Calculated properties

Calculations on the reaction Hf(NMe2)4 → C8H23HfN4* + H* (by C-H scission; Hf(NMe2)4 = tetrakis(dimethylamido)hafnium) on pristine NiSi(010) in the Pnma setting, where b is the smallest lattice parameter (1.13 nm² periodic slab model) with r2SCAN+rVV10 (remark: crowded by its periodic images; the slab has a lower form) yield a Bader net atomic charge of the reacting Ni at the saddle point of -0.31 e, a Bader net atomic charge of the reacting Si at the saddle point of 0.81 e, a Bader net atomic charge of the reacting C at the saddle point of 0.14 e and a Bader net atomic charge of the reacting H at the saddle point of -0.04 e.